HSE06 predicts that a C dangling bond with three Si neighbors and an added F atom near the 4H-SiC(0001)/Al₂O₃ interface (1.0 Å into the 4H-SiC from interface 2, the C face, (000-1), of 4H-SiC against Al2O3) (remark: one site in one model; the site was built around H, so may be tight; a lower structure may be missing; includes a wider rearrangement of the stack; not checked against measurements) has a binding energy (positive if bound) relative to interstitial F 4.8 Å into the 4H-SiC (Fermi level at mid-gap of 4H-SiC) of 5.14 eV and a binding energy (positive if bound) relative to interstitial F 4.8 Å into the 4H-SiC (Fermi level at the CBM of 4H-SiC) of 5.14 eV.